Calculated properties

Calculations on a Te substitutional on As (Te_{As}) in Ge2SiAs3 (C2/m, No. 12) (site 4i at 0.34 0 0.95) with HSE yield an E(+1/0) - E_VBM of 1.06 eV and an E_CBM - E(+1/0) of 0.04 eV.
With RPA+ on r²SCAN's orbitals, we obtain for Si migration by the interstitial mechanism in GaP (zinc-blende, charge +2) a migration barrier in all three dimensions of 0.87 eV.
With r²SCAN, we obtain for the (103) facet of BaMg2Si2 (I4/mmm, No. 139) (terminated by Mg over Si) a surface energy σ of 0.67 J/m^2.
With r²SCAN, we obtain for the Ge-N pair (Ge_{La}–N_{O}) in A-La2O3 a binding energy for Ge_{La}[+1] + N_{O}[-1] → (Ge_{La}–N_{O})[0] (> 0 is attractive) of 1.04 eV.